First-principles data

transition-state theory on optB88-vdW//r2SCAN+rVV10 predicts that Mo(CO)6 adsorbed on a full inhibitor layer of pivalic acid (bound by tBuCOOH + NH2* → C5H9O2* + NH3; 3.4 per nm²) on amorphous Si3N4 with 4.3 NH2 and 4.3 NH per 100 Å² of surface (surface cell area 1.16 nm², p = 10 Pa) (remark: not checked against measurements; one patch of a glass that a learned potential made; the slab has a lower form; with estimated vibrations) has a log10 θeq of the intact molecule at 250 °C, neglecting reactions of -8.6.